| Formula | Symmetry | Functional | Fröhlich coupling constant α for electrons | Conduction-band polaron binding energy [meV] | Polaron effective mass m*p (electron) [m_e] | αh | Polaron binding energy for holes [meV] | Hole polaron effective mass [m_e] |
|---|---|---|---|---|---|---|---|---|
| BaSn3S4 | Pm | r2SCAN+rVV10 and r2SCAN | 0.935 | 25 | 0.40 | 1.03 | 28 | 0.53 |